First-principles data

At the EAM (force field) level, Ni2PtCo in P4mm shows a shear modulus (VRH average) of 60.69 GPa, a polycrystalline Young's modulus (Hill) of 164.1 GPa, a stiffness matrix element C11 of 284.0 GPa, a stiffness matrix element C12 of 120.9 GPa, a stiffness matrix element C13 of 165.2 GPa and a stiffness matrix element C33 of 200.1 GPa.
According to DFT-PBE, spinel Si3N4 has a mass density of 3.946 g cm⁻³, an average nearest-neighbor distance ⟨dNN⟩ of 1.816 angstrom, a lattice parameter along the a axis of 7.788 angstrom and a smallest separation between any silicon atom and another atom of 1.786 angstrom. When Si3N4 (Fd-3m) is measured, the density is 4.03 g/cm³ (γ, spinel) and a = 7.8 Å (γ, powder, X-ray diffraction).